DFT results

SmRh2B2C (I4/mmm, tetragonal) / DFT (r2SCAN) (remark: 4f levels left out) / calculated band gap: 0.0 eV
Y2As4O9 (010) surface (P-1, triclinic), YO termination above AsO / DFT (r2SCAN) / vertical relaxation of surface oxygen (negative towards the centre of the slab): 0.22 Å / vertical relaxation of surface yttrium (negative towards the centre of the slab): -0.64 Å
Ba7Pd(BO3)6 (R-3), (11-20) surface, ending in half a plane of Ba2O2 over Ba, from the bulk band edges / DFT (r2SCAN) / ionization potential: 3.9 eV
NaBeB3O6 (Pna21), (010) surface, ending in O over Be / DFT (r2SCAN) / occupied surface-state level above the bulk VBM: 0.91 eV / directionally averaged tensile surface stress: -1.2 N/m
As8Se3 (R-3m), As and Se on each other's sites, charge: 0 / r2SCAN+rVV10 / close anti-site pair energy: 0.25 eV
Zn4Te3Se (100) surface (P-43m, cubic), half a plane of Zn termination above TeSe, from the bulk band edges / hybrid DFT (HSE06) / ionization potential: 5.5 eV
La2NiIrZn4 (Amm2), (100) surface, ending in half a plane of Zn over Zn and LaIr / DFT (r2SCAN) / E_vac − E_F: 3.7 eV
intermetallic Y11Sn10 (001) surface (I4/mmm, tetragonal), half a plane of Y termination above Y4Sn8 / DFT (r2SCAN) / E_vac − E_F: 3.0 eV
niobium oxide NbO2 (P2_1/c, monoclinic), (010) facet, O termination above O and Nb, from the bulk band edges / DFT (r2SCAN) / electron affinity: 4.7 eV
barium titanium sulfide Ba3TiS5 (I4/mcm, tetragonal), (101) facet, half a plane of S termination above Ba / r2SCAN+rVV10 / occupied surface-state level above the bulk VBM: 0.40 eV / directionally averaged tensile surface stress: 0.4 N/m
Ba(OH)I·4H2O (P-1, triclinic) / hybrid DFT (HSE06) / calculated energy band gap of an isolated layer: 5.09 eV
Pt3Bi4Te2 (P31m) / r2SCAN+rVV10 / energy cost of exfoliation per unit area (ΔE_exf): 48.6 meV/Å² / exfoliation energy per atom: 234 meV atom⁻¹ / density of states D(E_F) of the free-standing layer: 0.43 per eV per atom / vacuum potential jump across the isolated layer: 0.23 eV / layer thickness between outermost atomic planes: 2.73 Å